Computed values

tetragonal Cu2LaSbSn (P4/nmm), (110) facet, film thickness 8.8 Å
functional: MACE-MPA-0 (machine-learned potential)
remark: doubtful: the cells may differ in a second way, such as a distortion that only some of them made, so their differences needn't come from the stated change
surface energy: 0.72 J/m²

tetragonal Ga4Mn2Y (I4/mmm), (101) facet, film thickness 12.1 Å
functional: PET-OMat-S (machine-learned potential)
surface energy: 1.02 J/m²

tetragonal PtRhRu2 (P4mm), (110) facet, film thickness 3.8 Å
functional: WC
remark: doubtful: it includes the strain energy of another functional's geometry
surface energy: 3.01 J/m²

trigonal AuCuPd6Sn4 (P-3m1), (10-10) facet, film thickness 11.7 Å
functional: rev-vdW-DF2
remark: doubtful: it includes the strain energy of another functional's geometry
surface energy: 0.96 J/m²

hexagonal CMgN2 (P6_3/mmc), (11-20) facet, film thickness 4.9 Å
functional: WC
remark: doubtful: it includes the strain energy of another functional's geometry
surface energy: 0.97 J/m²

Mg4CdTe5 (R3m), (11-20) surface, 6.8 Å film
functional: r2SCAN meta-GGA
surface energy: 0.38 J/m²

tetragonal Co2Fe3Ni3 (P4mm), (110) facet, film thickness 6.9 Å
functional: EAM (force field)
surface energy: 1.80 J/m²

orthorhombic Ir2MoTi3 (Cmmm), (100) facet, film thickness 10.9 Å
functional: r2SCAN meta-GGA
surface energy: 2.62 J/m²

monoclinic GeS5Sc5 (C2/m), (100) facet, film thickness 11.0 Å
functional: HISS
remark: doubtful: it includes the strain energy of another functional's geometry
surface energy: 1.64 J/m²

hexagonal CaIn2LaPt4 (P-6m2), (11-20) facet, film thickness 4.6 Å
functional: DFT (PBEsol)
surface energy: 1.09 J/m²

tetragonal SbSeU (P4/nmm), (100) facet, film thickness 10.2 Å
functional: MACE-MPA-0 (machine-learned potential)
surface energy: 0.72 J/m²

Ti6RuFe (I4/mmm), (100) surface, 4.2 Å film
functional: HSE06 hybrid DFT
remark: doubtful: it includes the strain energy of another functional's geometry
surface energy: 2.09 J/m²

tetragonal GeTiV (I4/mmm), (001) facet, film thickness 6.9 Å
functional: DFT-LDA
remark: doubtful: it includes the strain energy of another functional's geometry
surface energy: 1.74 J/m²

trigonal CuLaS2 (P3m1), (11-20) facet, film thickness 8.1 Å
functional: r²SCAN+rVV10
surface energy: 0.67 J/m²

Rh2In2Sn (P4/mbm), (100) surface, 7.1 Å film
functional: r2SCAN meta-GGA
surface energy: 1.23 J/m²

Y4Ag3Zn (P4/mmm), (110) surface, 12.6 Å film
functional: DFT (PBEsol)
surface energy: 1.15 J/m²